First-principles data

## open-framework Si (Si24) (Cmcm)
GGA-PBE results
reciprocal of the direction-averaged inverse hole effective mass: 0.298 m_0
experimental value: Si (Fd-3m): hole mass = 0.56 m_e (averaged mass)

## Mo4Se7S (Cm)
GGA-PBEsol results
reciprocal of the direction-averaged inverse hole effective mass: 0.847 m_0

## Ag3Cu3N2 (P-4m2)
PBEsol+D3 results
reciprocal of the direction-averaged inverse hole effective mass: 0.249 m_0

## Ba2PbTiO6 (P4/mmm), P = 8 GPa
vdW-DF results
reciprocal of the direction-averaged inverse hole effective mass: 1.367 m_0

## MoSSe, two-dimensional crystal, isotropic in-plane strain of +3%
WC results
reciprocal of the direction-averaged inverse hole effective mass: 2.289 m_0
ΔE vs. the undeformed cell: 23.84 meV atom⁻¹
mean normal membrane stress (tension positive): 4.198 N/m

## SiO2 (P6222)
GGA-PBEsol results
remark: doubtful
reciprocal of the direction-averaged inverse hole effective mass: 2.673 m_0

## cubic ZrO2 (Fm-3m)
GGA-PBEsol results
reciprocal of the direction-averaged inverse hole effective mass: 0.702 m_0

## SnS2, two-dimensional crystal, isotropic in-plane strain of +2%
PBE+D3 results
reciprocal of the direction-averaged inverse hole effective mass: 0.478 m_0

## anatase HfO2 (I41/amd), (001) biaxial strain, ε = -0.5%
DFT-LDA results
remark: doubtful
reciprocal of the direction-averaged inverse hole effective mass: 1.115 m_0

## ScInN2 (P4/mmm)
DFT-LDA results
remark: doubtful
reciprocal of the direction-averaged inverse hole effective mass: 0.531 m_0

## Sr2HfZrO6 (I4/m)
GGA-PBEsol results
remark: doubtful
reciprocal of the direction-averaged inverse hole effective mass: 2.323 m_0

## ScBi2FeO6 (R3)
LAK results
reciprocal of the direction-averaged inverse hole effective mass: 1.690 m_0
highest spin magnetic moment among all atomic sites: 4.125 μB